Computed values

| Crystal | System | Theory | Remark | Result |
|---|---|---|---|---|
| amorphous InGaZnO4 (cooled at 270 K/ps) | O atom (neighbours Ga at 1.84 Å (which has 4 O), Ga at 2.00 Å (4 O), In at 2.21 Å (5 O); 2.5 Å from the defect) at an O vacancy (charge +1; the missing O was bonded to 1 In and 2 Ga; nearest metals Ga at 1.5 Å, Ga at 1.7 Å, In at 2.4 Å, In at 3.4 Å and In at 3.7 Å) | LAK on r²SCAN geometries | a learned potential made the glass; this form is never the stable one in HSE06 | s-orbital spin population in the atom's PAW sphere 0.015 electrons; atomic p spin population (PAW sphere) 0.085 electrons |
| α-cristobalite SiO2(101) with 4.9 single silanols per nm² | reaction O-GaMe2* → O-Ga(CH2)* + CH4 (hydrogen transfer between ligands; following O-H* + GaMe3 → O-GaMe2* + CH4; the grafted Ga is bonded to one O and one OH of the surface), 1.63 nm² cell | rev-vdW-DF2//r²SCAN+rVV10 | not checked against measurements; a lower path may exist | activation energy barrier (Ea) 3.61 eV |